Computed values

a-InGaZnO₄, Zn atom (neighbours O at 1.92, 1.93 and 2.01 Å; H at 1.66 Å; nearest metal Zn at 2.93 Å; 1.66 Å from the defect) at interstitial H (charge -1; as H on metal; nearest metals Zn at 1.7 Å, Zn at 1.7 Å, Ga at 2.8 Å, Zn at 3.4 Å and Ga at 3.5 Å) | HSE06 on r2SCAN geometries (remark: such values missed their lab check; a learned potential made the glass; usually not the lowest form at this charge; includes a lasting rearrangement of the glass) | ⁶⁷Zn quadrupole coupling C_Q (eQV_zz/h) 10.7 MHz | electric field gradient asymmetry parameter 0.69